When an unsupported (011) nanosheet comprising 8 cationic layers of m-ZrO2 (P21/c) (each surface carrying 1 added H2O per 38 Å²) is calculated with r2SCAN+rVV10 (remark: not checked against measurements), the surface stress along the 5.13 Å cell edge (tensile positive) is -1.80 N/m, the surface stress ⊥ 5.13 Å cell edge (+ tensile, − compressive) is 1.62 N/m and the absolute value of the shear surface stress τxy with x parallel to the 5.13 Å lattice vector is 0.11 N/m.